DFT results

SnRh₃ in P6₃/mmc, no. 194 by DFT (PBEsol) => phonon-limited in-plane resistivity ρab at room temperature 40.21 μΩ·cm, phonon-induced electrical resistivity in the c direction at room temperature 18.81 μΩ·cm, electron-phonon coupling strength λ 0.562, average distance an electron travels between collisions at room temperature 4.654 nm
AlTe in R3m, no. 160, at 6 GPa by B3LYP => theoretical minimum direct band gap 3.393 eV
PbSn4S5 in C2/m by DFT (PBEsol) => Hill-averaged shear modulus GH 33.26 GPa, Hill-averaged Young's modulus 84.32 GPa, ν (Hill average) 0.268, longitudinal wave velocity of the polycrystalline aggregate 4.245 km/s, polycrystalline transverse sound velocity 2.392 km/s, Debye temperature from elastic constants 274.4 K
Ag₃AsS₄ in I4̄2m, no. 121 by r2SCAN+D4+SOC => ΔEf -0.19 eV atom⁻¹
AlCoIrTi in F4̄3m, no. 216 by SevenNet-l3i5 (machine-learned potential) => longitudinal wave velocity of the polycrystalline aggregate 4.794 km/s, polycrystalline transverse sound velocity 1.551 km/s, Debye temperature from elastic constants 219.9 K
PbMnBr2I2 in C2/m by rVV10 (remark: without LO-TO splitting) => highest Γ-point phonon frequency 150 cm-1
ScRb₂KCl₆ in R3̄, no. 148 by HSE06 hybrid DFT => ΔEf -2.24 eV atom⁻¹
In₃CuLa in I4mm, no. 107 by DFT-LDA => ΔEf -0.44 eV atom⁻¹